First-principles data

When F on O's site next to a vacancy of In in bixbyite In2O3 (space group Ia-3) (charge -1, spin 1/2, on the In site with 6 O at a mean 2.19 Å, about C1 symmetry, nucleus: In with 6 O at 2.05 to 2.28 Å, 2.28 Å from the atom with the most spin) is calculated with r²SCAN on HSE06 geometries (remark: this charge is never the stable one; the isotropic part lacks core polarization), the isotropic ¹¹⁵In hyperfine coupling a is -60.2 MHz and the axial ¹¹⁵In hyperfine coupling b (A∥ = a + 2b) is -2.25 MHz.
We ran r²SCAN on HSE06 geometries on the O vacancy adjacent to the In vacancy in InGaZnO4 (space group P2/m, monoclinic) (Ga and Zn ordered in rows, charge 0, spin 1/2, on the In site with 6 O at a mean 2.19 Å and the O site with 3 In and 1 Zn at a mean 2.12 Å, about Cs symmetry, nucleus: In with 6 O at 2.12 to 2.28 Å, 3.99 Å from the atom with the most spin, mean of 2 alike) (remark: the isotropic part lacks core polarization) and found that its isotropic ¹¹⁵In hyperfine coupling a is -8.32 MHz and its axial ¹¹⁵In hyperfine coupling b (A∥ = a + 2b) is 0.21 MHz.